DD-r²SCANH+SOC gives ordered Sc0.125Ga0.5Al0.375N (space group Cm, No. 8) a calculated maximum gap around the Fermi energy of 4.552 eV and a calculated gap between the highest occupied and lowest unoccupied levels of 4.552 eV.